* RhSi (Pnma), Ru migration by the interstitial mechanism, axes b < a < c: r2SCAN meta-GGA (remark: not checked against measurements) E_m along [010] 1.28 eV, migration barrier within the (001) plane 2.32 eV, migration barrier in all three dimensions 2.42 eV, formation energy of the highest transition state for Ru migration, referenced to bulk Ru 4.38 eV, true interstitial energy above the ground-state configuration on a host lattice site 0.32 eV, diffusion barrier between interstitial sites, excluding paths that rest on a host atom's site 1.85 eV
* body-centered cubic elemental tantalum: RPBE + Boltzmann transport resistivity due to electron-phonon scattering at 295 K 14.0 micro-ohm cm, resistivity due to electron-phonon scattering at 373 K 17.8 micro-ohm cm
* α-cristobalite SiO2(101) with OSiMe3 and OH coverages of 2.4 and 2.4 nm⁻², C atom (in a molecule with no bond to the surface; bonded to 3 H and C; 0.5 Å below the adsorbate-free surface's top heavy atom) of intact adsorbed Hf(MeCp)2Me(OMe), adsorption density 0.61 nm⁻²: r2SCAN+rVV10 (remark: one of several forms of this termination) bonded C–H distance 1.09 Å, carbon–carbon bond length 1.49 Å
* O vacancy near the amorphous SiO2/β-Ga2O3(-201) interface, within a-SiO2, 5.8 Å beyond interface 2, first shell of 2 Si: r2SCAN meta-GGA (remark: one site in one model; shallow levels aren't counted) equilibrium charge state for E_F at E_V of β-Ga2O3 2 e, stable charge state q for E_F at conduction-band minimum of β-Ga2O3 0.00 e
* H-Ge(100) surface (2×1, 1 H on each dimer atom), etch step (*Ge)2Ge(OH)2 + H2O(g) + NH3(g) → (*Ge)Ge(OH)3 + *GeH + NH3(g) (H2O breaking the Ge-Ge back bond, with NH3 as the proton's relay; once the site has reacted with 1 H2O), A_cell = 1.28 nm²: HSE06-D3(BJ)//r2SCAN+rVV10 with a ωB97M-V cluster correction (remark: r2SCAN+rVV10 missed its lab check on barriers; a barrierless path may exist; a higher saddle may lie on the way; the saddle covers only a later part of the step; the saddle covers only part of the step) reverse barrier height measured from the adsorbed product state 1.09 eV
* S ingress at the Si-terminated (111) face of NiSi2, sulfur coverage 2.0 nm⁻², from the most favorable site on the surface to the most favorable one at most 2.58 Å beneath it: r2SCAN+rVV10 on rescaled rev-vdW-DF2 geometries (remark: not checked against measurements; the saddle leads to a state with a displaced host atom) overall barrier height excluding zero-point energy 4.58 eV
* Mg migration along the N-terminated Cu(111)/TiN(111) coincidence interface, 4:3 surface unit cells, twist angle 30°, in-plane strain in TiN of -2.4% and -2.4%: r2SCAN meta-GGA (remark: this method missed its lab check; an idealized interface) energy of Mg in the substitutional position above its ground-state configuration there 0.00 eV, energy difference between the substitutional Mg–vacancy pair on Cu sites and the most stable state of Mg there 0.04 eV
* zinc-blende Si0.5Ge0.5 (F-43m), O-H pair (O(i)–H(i)), atomically ordered alloy, net magnetization 0 μB/cell (q = +1), 1 μB/cell (q = 0), metastable structure at q = +1: HSE06 hybrid DFT (remark: one charge is never the lowest (negative U); such barriers missed their lab check, and real ones can be far lower) classical barrier for hole capture at charge state 0 (configuration-coordinate diagram) 0.00 eV, Marcus hole-capture barrier, q = 0 0.00 eV
* clean m-HfO2(-111), surface O atom (bonded to H and 2 Hf; 0.1 Å above the adsorbate-free surface's top heavy atom) beside reacted H2Se (split into HSe (on Hf) and H (on O)), adsorption density 0.76 nm⁻²: PBEsol ΔSCF on r2SCAN+rVV10 geometries (remark: its lab check passed, but had no case like this; other products may be lower) BE(O 1s) relative to E_vac of the surface prior to adsorption (single-line experimental calibration) 537.00 eV, O 1s BE shift from the substrate signal 1.35 eV
* hydroxylated α-Al2O3(0001) surface with 15.3 bridging OH groups per nm², band of the O-H stretch of OH bonded to two Al (one mode per cell) at the reacting site after the step O-H* + (O)2HfCl2* → (O)3HfCl* + HCl (earlier: HfCl4 binds at O-H and loses Cl as HCl, then the grafted group loses Cl as HCl to another O-H), 1.4 nm² per periodic cell: GGA-PBEsol (remark: not checked against measurements; the product may have lower forms; rough, from few k-points) sum of the two in-plane components of the infrared intensity per cell 24 km/mol
* Si(100)-(2×1) with Cl-saturated dimers (1 Cl on each dimer Si), one impact of a neutral 25 eV Ar atom, incidence normal to the surface, impact site 0.1 Å from the uppermost Si atom, passing 0.75 Å from Cl sitting 1.9 Å above the top and 0.10 Å from Si sitting at the top, target at 0 K: r2SCAN meta-GGA (remark: not checked against measurements; a longer run might end differently; one trajectory, not a mean; too near zero to tell its sign) post-impact energy of the relaxed slab and all species leaving it, kinetic energy excluded, with respect to the original slab and the isolated projectile 0.02 eV
* 4H-carborundum, Sc-Be pair (Sc(Si)–Be(Si)), 4H polytype, charge -2, spin 1/2, on the hexagonal site of Si and the quasi-cubic site of Si, about Cs symmetry, nucleus: C with 2 Si at 1.83 Å, 1 Be at 1.88 Å and 1 Sc at 2.11 Å, with the most spin: HSE06 hybrid DFT principal ¹³C hyperfine coupling constant of smallest magnitude 15.5 MHz, intermediate-magnitude principal value of the ¹³C hyperfine tensor 16.2 MHz, principal ¹³C hyperfine coupling constant of largest magnitude 186 MHz, core-polarization contribution to the ¹³C isotropic hyperfine coupling constant -64.8 MHz